Crystal, Symmetry, measured, Method, "Electron mobility (directional average, 300 K) [cm²/Vs]", μe in the basal plane at 300 K [cm²/Vs], 300 K electron mobility along the crystallographic c-axis [cm²/Vs], Hole mobility μh at 300 K (averaged over directions) [cm²/Vs], 300 K ab-plane hole mobility μh [cm²/Vs], Mobility of holes in the c direction at 300 K [cm²/Vs]
wurtzite ZnS, P6₃mc, "ZnS (phase not stated): electron mobility = 180 cm²/(V s) (300 K, high purity), hole mobility = 10 cm²/(V s) (300 K, high purity); ZnS (wurtzite, P63mc): electron mobility = 165 cm²/(V s) (along c, drift mobility); ZnS (α, wurtzite, P63mc): electron mobility = 165 cm²/(V s) (in the basal plane)", PBEsol on HSE06 bands+SOC, 455.8, 449.5, 468.2, 41.00, 46.17, 30.66